Formula	Symmetry	Case	Method	Remark	Result	measured
Co3Al3Si4	Im-3m	-	PBE	-	formation enthalpy -0.46 eV per atom	-
AsAlO3	R3m	under 3 GPa	GW (G0W0@PBE)	-	computed band-gap energy 5.41 eV	-
ordered SnS0.75Se1.25	Cm	-1% (100) biaxial strain	PBE+D3(BJ)	doubtful	average electron effective mass 0.33 m0	-
SnGe3Si2N8	Pm	-	PET-OMat-S (machine-learned potential)	-	formation enthalpy -0.30 eV per atom	-
GaAs	-	-	HSEsol	-	computed band-gap energy 0.90 eV	band gap 1.42 eV (cubic, direct)
SnTiC2	R-3m	-2.4% (0001) biaxial strain	PET-OMat-S (machine-learned potential)	-	strain-induced change in total energy 16.14 meV atom⁻¹; avg. in-plane stress (+ = tension) -9.341 GPa	-
ordered In0.5Ga1.5SbN3	P3m1	-	PET-OMAD-S (machine-learned potential)	without LO-TO splitting	highest-frequency Γ mode without LO–TO splitting 686 cm⁻¹	-
ordered Ge0.2Sn0.8S0.4Te0.6	I4mm	-	SevenNet-l3i5 (machine-learned potential)	-	volume per atom 29.1 Å³ per atom	-
HfNb2N3	P4/mmm	under 6 GPa	r²SCAN	-	volume per atom 10.8 Å³ per atom	-
Na4AuTl3	P-4m2	-	PBE+D3(BJ)	-	computed band-gap energy 0.00 eV	-
CdGePSb	R3m	-	r²SCAN	-	near-Fermi-level density of states (DOS, window half-width ≈ 0.2 eV) 0.498 states/eV per atom; avg. Fermi velocity vF 4.084 10⁵ m/s	-
B2NAs	P-6m2	on the lattice of B2NP	HSE06	-	computed band-gap energy 0.00 eV	-
Al2O3	R3m	+2.4% uniaxial strain along [0001], other dimensions held	rigid-ion Morse (force field)	-	strain-induced change in total energy 5.335 meV atom⁻¹; uniaxial stress (tension positive) 7.761 GPa	-
Ta6NbC7	R-3m	under 3 GPa	PBEsol	-	change in cell volume -0.860 %	-
Y2CrMnO6	P21/c	-	PBE+U	-	computed band gap on the k-point mesh, which may exceed the true gap (0 if below 0.1 eV) 1.18 eV	-
SnO	R-3m	with the lattice vectors of NiO	r²SCAN	-	computed band-gap energy 0.00 eV	unstrained SnO (P4/nmm): band gap 0.7 eV (indirect, optical absorption)